Computed values

[PBE] scheelite-type WBaO4 [I41/a, No. 88], neutral V(Ba) defect, supercell of 24 atoms (remark: doubtful): total spin moment ms of the cell = 2 Bohr magnetons, maximum spin magnetic moment on a single atom = 0.462 Bohr magnetons
[r²SCAN] SnWO5 [Pm]: cell parameter a = 6.339 Å, b-axis length = 3.768 Å, lattice constant c = 7.507 Å
[PBE] Ga3P2Sb [P3m1]: cell parameter a = 4.049 Å, lattice constant c = 20.09 Å
[PBEsol] WSiGe [Pmmn, No. 59], (010) facet, 12.1 Å thick film (remark: doubtful: it includes the strain energy of another functional's geometry): E_surf = 2.23 J/m²